DFT results

Compound & Functional & Remark & log₁₀ of the desorption rate coefficient in s⁻¹ at 200 °C & log₁₀ of the desorption rate coefficient in s⁻¹ at 300 °C & log₁₀ of the desorption rate coefficient in s⁻¹ at 400 °C \\
\hline
AlF3* on Al-terminated Al3Ta(110) & detailed balance with unit sticking on RPBE//rev-vdW-DF2 & the same calculation in rev-vdW-DF2 missed its lab check on binding energies & -1.8 & 1.4 & 3.6 \\
Al(C2H5)2Cp adsorbed on Al/Ir-terminated IrAl(110) & detailed balance with unit sticking on rev-vdW-DF2 & this method missed its lab check on binding energies & -13.3 & -7.2 & -3.0 \\
HCl adsorbed on Si-terminated TaSi2(10-12) & detailed balance with unit sticking on r2SCAN+rVV10//rev-vdW-DF2 & the same calculation in rev-vdW-DF2 missed its lab check on binding energies & 11.8 & 12.1 & 12.3 \\
cyclo[CH2CH2CH2CH2CH2] adsorbate on the Si-terminated PtSi(011) facet (axes b < a < c) & detailed balance with unit sticking on optB88-vdW//rev-vdW-DF2 & the same calculation in rev-vdW-DF2 missed its lab check on binding energies & 10.5 & 11.4 & 11.9 \\
CH3C(CH2)OH* on Al-terminated RuAl(100) & detailed balance with unit sticking on rev-vdW-DF2 & this method missed its lab check on binding energies & 3.8 & 6.3 & 8.0 \\
MoOCl4 on the Mo/Si-terminated (110) surface of tetragonal MoSi2 & detailed balance with unit sticking on rev-vdW-DF2 & this method missed its lab check on binding energies & -34.2 & -25.2 & -18.9 \\
AlClI2 adsorbed on Al-terminated θ-CuAl2(001) & detailed balance with unit sticking on rev-vdW-DF2 & this method missed its lab check on binding energies & -4.6 & -0.9 & 1.7 \\
SiH3F* on Si-terminated NiSi2(111) & detailed balance with unit sticking on optB88-vdW//rev-vdW-DF2 & the same calculation in rev-vdW-DF2 missed its lab check on binding energies & 12.2 & 12.5 & 12.8 \\